We ran DFT-PBEsol on Ag1 Cl5 Cu2 Li2 (space group C2/m) (remark: doubtful: the cell and its end members may not have kept one structure) and found that its energy of mixing from Ag3Cu2Cl5 and Li3Cu2Cl5 in the C2/m structure is 5.411 meV/atom.